We ran r2SCAN+rVV10 on the Al2SbAs (112) surface in P-4m2 (terminated by Al over AlSbAs) and found that its calculated E_gap at the surface is 0.87 eV. When the (011) surface of CoC8O4F4·4H2O in P-1 (ending in F over H) is calculated with r2SCAN+U+rVV10, the calculated E_gap at the surface is 3.23 eV. We ran r²SCAN on the (100) surface of NaMoSbO5 in P21/c (ending in O over Na) and found that its calculated E_gap at the surface is 3.59 eV. We ran r²SCAN on the Sr5Ge2N6 (110) surface in C2/c (terminated by N over Sr, GeN, Sr, N and Sr) and found that its calculated E_gap at the surface is 1.20 eV. We ran r2SCAN+U on a (10-14)-oriented surface of magnesium nickel oxide (MgNi4O8) in R-3m (terminated by half a layer of Ni over 2 O) and found that its calculated E_gap at the surface is 0.43 eV. When the (100) surface of BaTeF6 in Fdd2 (ending in F over F and Ba) is calculated with r²SCAN, the calculated E_gap at the surface is 6.03 eV. We ran r²SCAN on a (100)-oriented surface of tungsten oxide (WO3) in P2_12_12_1 (terminated by W over O) and found that its calculated E_gap at the surface is 2.09 eV. When the (10-11) surface of Y3Mg2TiS8 in R-3m (ending in half a plane of Y over Mg) is calculated with r²SCAN, the calculated E_gap at the surface is 0.09 eV. We ran r²SCAN on the (210) surface of Na3OCl in Pm-3m (ending in half a plane of NaCl over Na2O) and found that its calculated E_gap at the surface is 1.64 eV. We ran r²SCAN on a (10-1)-oriented surface of barium calcium uranium oxide (Ba2CaUO6) in P2_1/c (terminated by O over O) and found that its calculated E_gap at the surface is 1.69 eV. When the β-NaFeO2-type CdGeN2 (110) surface (terminated by CdN over Cd) is calculated with r²SCAN, the calculated E_gap at the surface is 0.76 eV. When the C6H12N2O6P2Zn2 (10-1) surface in P2_1/c (terminated by H over half a layer of C, N and OH) is calculated with r2SCAN+rVV10, the calculated E_gap at the surface is 2.66 eV. We ran r²SCAN on a (110)-oriented surface of aluminum nitride (AlN) in P4_2/mnm (terminated by half a layer of Al2N2 over AlN) and found that its calculated E_gap at the surface is 3.13 eV. We ran r²SCAN on the NbCsB2O6 (110) surface in Pmn2_1 (terminated by B over 2 O) and found that its calculated E_gap at the surface is 3.81 eV. We ran r²SCAN on the delafossite ScAgO2 (11-20) surface in R-3m (terminated by ScAgO2 over ScAgO2) and found that its calculated E_gap at the surface is 2.52 eV. When the SnCdAsP (001) surface in I2_12_12_1 (terminated by half a layer of As over Sn) is calculated with r2SCAN+rVV10, the calculated E_gap at the surface is 0.40 eV.